## Cs$_2$C$_2$O$_4$ in P2$_1$/c
r2SCAN+rVV10 results
bulk modulus B$_0$: 27 GPa

## LiZn8Zr9N18 in P3m1
r²SCAN results
bulk modulus B$_0$: 183 GPa

## Hf$_2$SbSe$_6$ in P-31m
r2SCAN+rVV10 results
bulk modulus B$_0$: 32 GPa

## Co$_2$VB$_4$ in Immm
r²SCAN results
bulk modulus B$_0$: 311 GPa

## Li$_3$NaRb$_4$O$_4$ in Cm
r2SCAN+rVV10 results
bulk modulus B$_0$: 35 GPa

## Zr$_2$Sc$_2$BaC$_3$ in P2$_1$/m
r²SCAN results
bulk modulus B$_0$: 49 GPa

## Sn$_2$Ga$_4$Cu$_3$Ni$_8$Ge$_2$ in Pm
r²SCAN results
bulk modulus B$_0$: 146 GPa

## ZnBiO$_2$F in P4mm
r2SCAN+rVV10 results
bulk modulus B$_0$: 76 GPa

## IrW in P4/mmm
r²SCAN results
bulk modulus B$_0$: 363 GPa

## Zr$_2$CO in P6$_3$/mmc
r²SCAN results
bulk modulus B$_0$: 211 GPa

## InGeSe$_3$ in P-31m
r2SCAN+rVV10 results
bulk modulus B$_0$: 32 GPa

## ThY$_2$KSb$_2$Te$_2$ in R-3m
r2SCAN+rVV10 results
bulk modulus B$_0$: 46 GPa

## Bi$_3$Y$_7$O$_{10}$Cl$_{10}$ in Pm
r²SCAN results
bulk modulus B$_0$: 44 GPa

## ZnNiLi$_2$Sb$_2$ in F-43m
r²SCAN results
bulk modulus B$_0$: 63 GPa

## CuCsCl$_2$ in I4/mcm
r²SCAN results
bulk modulus B$_0$: 13 GPa

## Re$_3$InN$_6$ in P6$_3$22
r²SCAN results
bulk modulus B$_0$: 199 GPa

## TaZr$_2$LiN$_4$ in P4/mmm
r²SCAN results
bulk modulus B$_0$: 267 GPa

## InP$_2$O$_2$N$_3$ in Cm
r²SCAN results
bulk modulus B$_0$: 152 GPa

## Mo$_3$RbO$_6$ in P2$_1$/m
r²SCAN results
bulk modulus B$_0$: 78 GPa

## MoO$_3$ in Cc
r²SCAN results
bulk modulus B$_0$: 76 GPa

## NdNa$_2$HSiO$_4$ in I4/mcm
r²SCAN results
bulk modulus B$_0$: 87 GPa

## Al$_2$Sr$_2$O$_5$ in Ima2
r²SCAN results
bulk modulus B$_0$: 140 GPa

## In$_2$Mg$_2$Se$_5$ in R3m
r2SCAN+U+rVV10 results
bulk modulus B$_0$: 44 GPa

## CoGa5Ho in No. 123
r²SCAN results
bulk modulus B$_0$: 99 GPa

## Hf$_6$BiCeSi$_8$O$_{32}$ in Cm
r²SCAN results
bulk modulus B$_0$: 213 GPa

## Ce$_4$BaO$_6$ in Cmcm
GGA-PBEsol results
bulk modulus B$_0$: 122 GPa

## V$_9$TiO$_{25}$ in P-1
r2SCAN+U results
bulk modulus B$_0$: 33 GPa

## Mg2Ni3O8 in C2/m
r2SCAN+U results
bulk modulus B$_0$: 160 GPa

## Pt$_4$Ta in I4/m
r²SCAN results
bulk modulus B$_0$: 276 GPa

## Ag$_2$NaO$_4$ in I4$_1$/a
r²SCAN results
bulk modulus B$_0$: 46 GPa

## CuIr$_2$P$_2$Br in I4/mmm
r²SCAN results
bulk modulus B$_0$: 115 GPa

## SnPdBaS$_4$ in I4/mcm
r²SCAN results
bulk modulus B$_0$: 30 GPa